Computed values

1. manganese carbodiimide (Fdd2): HSE06 ΔE_f -0.23 eV per atom